Simulation summary

## rhombohedral Si₂GeSn(112̄0) surface (space group No. 160), film thickness: 4.1 Å, termination: H
DFT (PBE) results
ionization potential: 4.99 eV